Simulation summary

crystal, space group, system, functional, remark, result
Cs4RhO4, C2/m, "N substituting for O, 1 in 16", r2SCAN, -, net spin magnetisation per cell 9 μ_B; maximum local spin moment 1.475 μ_B
(10-11) In4 Ir1 Rh2 surface, "R-3m, No. 166", 11.5 Å film, optB88-vdW, -, average DOS within approximately ±0.2 eV of the Fermi level 0.615 states/eV per atom
YScGa2O6, P-3, -, r2SCAN, -, volume 11.6 Å³ per atom
Na2 S2 Sb1 Sc1 Se2, "P2/m, No. 10", -, WC, -, alloy formation enthalpy from the P2/m parent compounds Na2ScSbSe4 and Na2ScSbS4 14.78 meV per atom
TiNbZnSn, Pmmm, "neutral Sn-on-Zn antisite, 32-atom cell", r2SCAN, -, average DOS within approximately ±0.4 eV of the Fermi level 0.471 states/eV per atom
C2 Hf1 Ti1, "P4/nmm, No. 129", "neutral missing Hf atom, 32-atom cell, from the pure elements", PBEsol, -, ΔE_f 9.39 eV
Bi2 N1 Ti6, "P-3m1, No. 164", "neutral interstitial O atom, 27-atom cell", HSE06, -, average DOS within approximately ±0.4 eV of the Fermi level 0.680 states/eV per atom
(1 0 0) orthorhombic bismuth(III) fluoride surface, -, 13.0 Å film, PBEsol, -, specific surface energy 0.53 J/m²
(1 0 0) F1 Ga1 Mo1 O4 surface, "P4/nmm, No. 129", 13.6 Å film, r2SCAN, doubtful: it includes the strain energy of another functional's geometry, specific surface energy 0.49 J/m²
Co5 Ir1 Sc6, "C2/m, No. 12", -, BEEF-vdW, -, average DOS within approximately ±0.4 eV of the Fermi level 0.468 states/eV per atom; spin polarization P close to the Fermi level 15.53 %
rhombohedral perovskite BiAlO3, -, "Pt-for-Al substitution, 1 in 8", LDA, -, net spin magnetisation per cell 0.998 μ_B; maximum local spin moment 0.556 μ_B
Ba2 Cu1 Ge4 Pt3, "C222, No. 21", "Co-for-Pt substitution (4-fold site), 1 in 9", r2SCAN, -, a-axis lattice constant 6.328 angstrom; b lattice parameter 6.370 angstrom; unit cell dimension c 10.16 angstrom; avg. dopant–NN distance (4 neighbors) 2.394 angstrom; relative change in mean atomic volume -0.965 %
(11-20) Co4 Ga3 Mg1 surface, "R-3m, No. 166", 8.1 Å film, HSE06, -, average DOS within approximately ±0.2 eV of the Fermi level 0.421 states/eV per atom
(10-10) Pd1 Se2 Zr6 surface, "P-62m, No. 189", 6.4 Å film, HISS, -, calculated E_g 0.00 eV
Ga8P2As5Sb, Pm, "Al substituting for Ga (site 5 of 8), 1 in 16", r²SCAN+rVV10+SOC, doubtful: it includes the strain energy of another functional's geometry, substitution energy -0.32 eV
Li2 Na2 O4 Zr1, "C2/m, No. 12", -, r2SCAN, -, a-axis lattice constant 10.93 angstrom; b lattice parameter 3.223 angstrom; unit cell dimension c 7.767 angstrom